cubic TiSrO$_{3}$, -2.4% biaxial strain in the (111) plane by PBEsol+U → mean clamped-ion dielectric constant 5.786, directionally averaged long-wavelength refractive index 2.405, double refraction (n$_{e}$ − n$_{o}$) 0.031 [lab value: unstrained TiSrO3 (cubic, Pm-3m): refractive index 2.41 (298 K); unstrained TiSrO3 (perovskite, Pm-3m): electronic permittivity 5.2; unstrained TiSrO3 (phase not stated): size of the birefringence 0.0024 (single crystal, fully 18O-substituted, approximate low-temperature maximum, under 1.40 kV/cm along [110], rotating analyzer)]
NaCl by DFT-LDA → mean clamped-ion dielectric constant 2.670, directionally averaged long-wavelength refractive index 1.634, double refraction (n$_{e}$ − n$_{o}$) 0.000 [lab value: electronic permittivity 2.25 (NaCl structure, square of refractive index), refractive index 1.52 (rock salt, at 2000 nm)]
AlIrTiSr (F-43m) by N12 (remark: doubtful) → mean clamped-ion dielectric constant 33.43, directionally averaged long-wavelength refractive index 5.782
Al$_{2}$PAs (R-3m) by DFT (PBEsol) (remark: doubtful) → mean clamped-ion dielectric constant 13.64, directionally averaged long-wavelength refractive index 3.694
HfLi$_{2}$K$_{2}$Se$_{4}$ (C2/m) by DFT (PBEsol) (remark: doubtful) → mean clamped-ion dielectric constant 6.256, directionally averaged long-wavelength refractive index 2.501
CaGeTe$_{2}$ (P4/mmm) by DFT (PBEsol) (remark: doubtful) → mean clamped-ion dielectric constant 25.73, directionally averaged long-wavelength refractive index 5.073
HfCs$_{2}$O$_{3}$ (Cmcm) by EV93 → mean clamped-ion dielectric constant 3.303, directionally averaged long-wavelength refractive index 1.817
InCs$_{2}$I$_{5}$ (P4/mmm) by DFT (PBEsol) (remark: doubtful) → mean clamped-ion dielectric constant 3.977, directionally averaged long-wavelength refractive index 1.994
BiPbPO$_{6}$ (P312) by DFT (PBEsol) (remark: doubtful) → mean clamped-ion dielectric constant 5.697, directionally averaged long-wavelength refractive index 2.387
BeCdPb$_{2}$S$_{4}$ (P3m1) by DFT (PBEsol) (remark: doubtful) → mean clamped-ion dielectric constant 8.427, directionally averaged long-wavelength refractive index 2.903
KIBr$_{2}$ (P6$_{3}$/mmc) by DFT (PBEsol) → mean clamped-ion dielectric constant 3.032, directionally averaged long-wavelength refractive index 1.741
ULi$_{6}$O$_{6}$ (R-3m) by r²SCAN+D4 → mean clamped-ion dielectric constant 3.044, directionally averaged long-wavelength refractive index 1.745, double refraction (n$_{e}$ − n$_{o}$) -0.066
RbMg4Sb3 (P4/mmm) by AM05 (remark: doubtful) → mean clamped-ion dielectric constant 8.991, directionally averaged long-wavelength refractive index 2.999
TaGaO$_{4}$ (Imm2) by DFT (PBEsol) → mean clamped-ion dielectric constant 5.256, directionally averaged long-wavelength refractive index 2.293
ZrHfO$_{2}$Se$_{2}$ (Pmm2), at 2.5 GPa by DFT (PBEsol) (remark: doubtful) → mean clamped-ion dielectric constant 10.54, directionally averaged long-wavelength refractive index 3.247
Ga$_{2}$PAs (Cm), +1% biaxial strain in the (010) plane by DFT (PBEsol) (remark: doubtful) → mean clamped-ion dielectric constant 12.31, directionally averaged long-wavelength refractive index 3.509
elpasolite YNaCs$_{2}$Br$_{6}$ (Fm-3m), -0.8% biaxial strain in the (001) plane by DFT (PBEsol) → mean clamped-ion dielectric constant 3.209, directionally averaged long-wavelength refractive index 1.792, double refraction (n$_{e}$ − n$_{o}$) -0.001
BaSiSe$_{3}$ (C2/m) by EV93 → mean clamped-ion dielectric constant 5.304, directionally averaged long-wavelength refractive index 2.303
RhBaO$_{6}$Br (P312) by EV93 (remark: doubtful) → mean clamped-ion dielectric constant 8.435, directionally averaged long-wavelength refractive index 2.904
LaBaPSe (R3m) by DFT (PBEsol) (remark: doubtful) → mean clamped-ion dielectric constant 9.510, directionally averaged long-wavelength refractive index 3.084
CH3N3O2Se (P-1) by r2SCAN meta-GGA → mean clamped-ion dielectric constant 2.711, directionally averaged long-wavelength refractive index 1.646
Ca3Ag3SbP2 (P-6) by DFT (PBEsol) (remark: doubtful) → mean clamped-ion dielectric constant 24.34, directionally averaged long-wavelength refractive index 4.934
RbCs$_{3}$OCl$_{2}$ (Immm) by DFT (PBEsol) (remark: doubtful) → mean clamped-ion dielectric constant 2.801, directionally averaged long-wavelength refractive index 1.674
cubic Na3SbSe4 (I-43m), at 3 GPa by DFT (PBEsol) (remark: doubtful) → mean clamped-ion dielectric constant 7.630, directionally averaged long-wavelength refractive index 2.762
BiAlRbH (R3m) by DFT (PBEsol) (remark: doubtful) → mean clamped-ion dielectric constant 10.39, directionally averaged long-wavelength refractive index 3.224
C$_{6}$Cl$_{4}$BrNO (P2$_{1}$) by r²SCAN+D3(BJ)-ATM (remark: doubtful) → mean clamped-ion dielectric constant 3.221, directionally averaged long-wavelength refractive index 1.795
PbTiSr$_{2}$O$_{6}$ (R-3) by r2SCAN meta-GGA → mean clamped-ion dielectric constant 5.229, directionally averaged long-wavelength refractive index 2.287, double refraction (n$_{e}$ − n$_{o}$) -0.029
Ti2PtNiGe2 (R3m) by DFT (PBEsol) (remark: doubtful) → mean clamped-ion dielectric constant 20.98, directionally averaged long-wavelength refractive index 4.580
K$_{2}$SCl$_{4}$Br$_{2}$ (I4/mmm) by DFT (PBEsol) → mean clamped-ion dielectric constant 4.343, directionally averaged long-wavelength refractive index 2.084, double refraction (n$_{e}$ − n$_{o}$) 0.183
Zn$_{3}$Be$_{3}$Se$_{5}$Te (P3m1) by DFT (PBEsol) (remark: doubtful) → mean clamped-ion dielectric constant 6.997, directionally averaged long-wavelength refractive index 2.645
half-Heusler IrNbGe by DFT (PBEsol) (remark: doubtful) → mean clamped-ion dielectric constant 21.58, directionally averaged long-wavelength refractive index 4.645
ThTeF$_{2}$ (Pmmn) by DFT (PBEsol) (remark: doubtful) → mean clamped-ion dielectric constant 7.911, directionally averaged long-wavelength refractive index 2.813